Computed values

crystal  case  functional  remark  quadrupole coupling C_Q of ¹⁷O [MHz]  field-gradient asymmetry η
a-InGaZnO4 at a low density of 4.75 g/cm³  O atom (bonded to 3 Ga; 2.10 Å from the defect) at an O vacancy (charge +2; the missing O was bonded to 2 In and 1 Ga; nearest metals Ga at 2.0 Å, In at 2.4 Å, Zn at 2.8 Å, Ga at 2.8 Å and In at 2.8 Å)  r²SCAN  such values missed their lab check; a learned potential made the glass; includes a lasting rearrangement of the glass  5.85  0.32